Computed values

Formula & Symmetry & System & Method & Remark & Result \\
\hline
ordered Sn$_{0.0625}$Ge$_{0.75}$Si$_{0.1875}$ & Pm & - & HSE06 hybrid DFT & - & calculated largest eigenvalue gap in the neighborhood of the Fermi level 0.636 eV; calculated energy gap between occupied and unoccupied states 0.636 eV \\
FeB-type ZrGe & - & substitutional Hf impurity at the Zr site, 1 in 16 & r2SCAN meta-GGA & doubtful: the average over energy may be far from the value at the Fermi level itself, and can even change the other way & density of electronic states g(E) within roughly 0.4 eV on either side of the Fermi level 0.289 states/eV per atom \\
NiAl$_{3}$ & Pnma & (001) slab, 12.0 Å film & DFT (PBEsol) & - & work function φ 4.2 eV \\
FrNa2AsS4 & I-42m & - & DFT (PBEsol) & - & calculated E$_{gap}$ 2.0 eV \\
Ru$_{8}$PtRh$_{3}$ & P-1 & middle pair & TM & doubtful: it includes the strain energy of another functional's geometry & E(pair) − E(isolated defects) -0.007 eV \\
LiGaSi & F-43m & (110) slab, 10.3 Å film & PET-OMat-S+D3(BJ) (machine-learned potential) & - & surface formation energy 1.2 J/m2 \\
Mg$_{2}$Zn$_{3}$S$_{2}$Te$_{3}$ & R3m & - & DFT (PBEsol) & - & calculated lowest direct bandgap 0.618 eV \\
SnO$_{2}$ & Pnma & (001) slab, 11.3 Å film & MACE-MPA-0 (machine-learned potential) & - & surface formation energy 0.7 J/m2 \\